r2SCAN+rVV10 gives Sn on Ga's site in free-standing monolayer GaSe (remark: a lower bound, as the guest's own compounds aren't counted; not checked against measurements) an E_f(q = 0), Ga-rich, μ_Sn = μ(α-Sn) of 1.79 eV and an E_f(q = 0), Se-rich, μ_Sn = μ(α-Sn) of 0.53 eV.
rev-vdW-DF2 predicts that free-standing GaS monolayer with Cu at the Ga site (remark: not checked against measurements) has a formation energy when neutral (from fcc Cu and solid Ga) of 1.70 eV.
rev-vdW-DF2 gives substitutional O2 on the N site in a freestanding h-BN monolayer (remark: a lower bound, as the guest's own compounds aren't counted; not checked against measurements) a defect formation energy in the neutral charge state, B-rich limit, O2 gas as the O reservoir of -3.92 eV and a defect formation energy in the neutral charge state, N-rich limit, O2 gas as the O reservoir of -1.37 eV.
rev-vdW-DF2 gives substitutional vanadium at the Pt site in free-standing monolayer 1T-PtSe2 (remark: a lower bound, as the guest's own compounds aren't counted; not checked against measurements) an E_f (q = 0, Pt-rich, μ_V = μ(bcc V)) of -0.32 eV and an E_f (q = 0, Se-rich, μ_V = μ(bcc V)) of -1.20 eV.
HSE06 gives interstitial Se inside the layer in free-standing monolayer InSe (remark: not checked against measurements) an energy of formation when neutral, from solid selenium of 0.07 eV, a zero-charge formation energy in In-rich growth conditions of 1.36 eV and a zero-charge formation energy in Se-rich growth conditions of 0.07 eV.
rev-vdW-DF2 predicts that Sn on S's site in free-standing monolayer 2H-WS2 (remark: a lower bound, as the guest's own compounds aren't counted; not checked against measurements) has an E_f(q = 0), W-rich, μ_Sn = μ(α-Sn) of 2.00 eV and an E_f(q = 0), S-rich, μ_Sn = μ(α-Sn) of 3.24 eV.
HSE06 predicts that Ga_Sn substitutional impurity in free-standing monolayer SnS with a puckered honeycomb lattice (remark: a lower bound, as the guest's own compounds aren't counted; not checked against measurements) has an uncharged-defect formation energy (Sn-rich, μ_Ga from solid Ga) of 0.47 eV and an uncharged-defect formation energy (S-rich, μ_Ga from solid Ga) of -0.35 eV.
rev-vdW-DF2 gives substitutional F on the Te site in freestanding 2H-MoTe2 monolayer (remark: a lower bound, as the guest's own compounds aren't counted; not checked against measurements) a defect formation energy in the neutral charge state, Mo-rich limit, F2 gas as the F reservoir of -1.34 eV and a defect formation energy in the neutral charge state, Te-rich limit, F2 gas as the F reservoir of -1.07 eV.
r2SCAN+rVV10 gives P_Se in free-standing monolayer 1T-HfSe2 (remark: depends on the cell's size; not checked against measurements) a formation energy when neutral (from black P and solid Se) of 2.18 eV.
rev-vdW-DF2 gives 1T-HfS2 (monolayer, free-standing), defect: C adatom (remark: the same atoms are lower as another defect; not checked against measurements) a formation energy when neutral (from graphite) of 4.15 eV.
rev-vdW-DF2 gives substitutional In on the Mo site in freestanding 2H-MoS2 monolayer (remark: a lower bound, as the guest's own compounds aren't counted; not checked against measurements) an uncharged-defect formation energy (Mo-rich, μ_In from solid In) of 5.48 eV and an uncharged-defect formation energy (S-rich, μ_In from solid In) of 2.81 eV.
rev-vdW-DF2 predicts that Sb on Sn's site beside a vacancy of S in free-standing monolayer 1T-SnS2 (remark: not checked against measurements) has a formation energy when neutral (from solid Sb, α-Sn and α-S) of 2.00 eV.
rev-vdW-DF2 predicts that N on Si's site in free-standing monolayer MoSi2N4 (remark: not checked against measurements) has a formation energy when neutral (from N2 gas and diamond-structure Si) of 8.82 eV.
rev-vdW-DF2 gives substitutional O on the Se site in a freestanding pentagonal PdSe2 monolayer (remark: a lower bound, as the guest's own compounds aren't counted; not checked against measurements) a defect formation energy in the neutral charge state, Se-rich limit, O2 gas as the O reservoir of -0.10 eV and a defect formation energy in the neutral charge state, Pd-rich limit, O2 gas as the O reservoir of -0.29 eV.
r2SCAN+rVV10 predicts that 2% biaxially tensile-strained free-standing ML 2H-WSe2 containing one Ta_W defect (remark: a lower bound, as the guest's own compounds aren't counted; not checked against measurements) has an E_f (q = 0, W-rich, μ_Ta = μ(bcc Ta)) of -0.88 eV and an E_f (q = 0, Se-rich, μ_Ta = μ(bcc Ta)) of -2.47 eV.
HSE06 predicts that substrate-free 1L 2H-MoSe2 with one Co adatom (remark: a hybrid suits the metal reservoir poorly; not checked against measurements) has an E_f (q = 0) vs. hcp Co of 2.32 eV.
rev-vdW-DF2 gives a vacancy of Cl in free-standing monolayer ZrNCl (β) (remark: depends on the cell's size; not checked against measurements) an E_f(q = 0), Cl2 gas reference of 3.51 eV.
HSE06 gives In_Ge substitutional impurity in free-standing monolayer GeSe with a puckered honeycomb lattice (remark: not checked against measurements) a formation energy when neutral (from solid In and diamond-structure Ge) of 0.00 eV.
r2SCAN+rVV10 gives Bi_Sn in free-standing monolayer 1T-SnSe2 (remark: not checked against measurements) an E_f^0 referenced to solid bismuth and α-tin of 1.10 eV.
r2SCAN+rVV10 gives N on S's site in free-standing monolayer GeS (puckered) (remark: a lower bound, as the guest's own compounds aren't counted; not checked against measurements) a defect formation energy in the neutral charge state, Ge-rich limit, N2 gas as the N reservoir of 1.57 eV and a defect formation energy in the neutral charge state, S-rich limit, N2 gas as the N reservoir of 1.89 eV.
r2SCAN+rVV10 gives substrate-free 1L black phosphorus (phosphorene) with one adsorbed Pt atom (remark: not checked against measurements) a formation energy of the neutral defect relative to bulk fcc Pt of 0.98 eV.
rev-vdW-DF2 gives free-standing GaTe monolayer with N at the Te site (remark: not checked against measurements) a formation energy of the neutral defect relative to gas-phase N2 and solid Te of 1.77 eV.
r2SCAN+rVV10 gives O2 occupying one S site in an unsupported 1T-phase PtS2 monolayer (remark: a lower bound, as the guest's own compounds aren't counted; not checked against measurements) a defect formation energy in the neutral charge state, Pt-rich limit, O2 gas as the O reservoir of -1.46 eV and a defect formation energy in the neutral charge state, S-rich limit, O2 gas as the O reservoir of -0.91 eV.
rev-vdW-DF2 gives N_Se substitutional impurity in free-standing monolayer SnSe with a puckered honeycomb lattice (remark: a carrier spreads over the cell; not checked against measurements) a formation energy of the neutral defect relative to gas-phase N2 and solid Se of 2.32 eV.
r2SCAN+rVV10 predicts that Nb_Zr in free-standing monolayer 1T-ZrSe2 (remark: a lower bound, as the guest's own compounds aren't counted; not checked against measurements) has an E_f (q = 0, Zr-rich, μ_Nb = μ(bcc Nb)) of 2.32 eV and an E_f (q = 0, Se-rich, μ_Nb = μ(bcc Nb)) of -2.16 eV.
rev-vdW-DF2 predicts that Ta on W's site in free-standing monolayer 2H-WTe2 (remark: not checked against measurements) has a formation energy of the neutral defect, referenced to bcc Ta and bcc W of -0.69 eV.
r2SCAN+rVV10 predicts that substitutional Ir on the Pd site in a freestanding pentagonal PdS2 monolayer (remark: a lower bound, as the guest's own compounds aren't counted; not checked against measurements) has an E_f (q = 0, S-rich, μ_Ir = μ(fcc Ir)) of 0.42 eV and an E_f (q = 0, Pd-rich, μ_Ir = μ(fcc Ir)) of 1.07 eV.
HSE06 gives a vacancy of As beside a vacancy of As in free-standing monolayer arsenene (buckled honeycomb) (remark: depends on the cell's size; not checked against measurements) an energy of formation when neutral, from solid arsenic of 2.56 eV and a formation energy when neutral (with As from the monolayer itself) of 2.51 eV.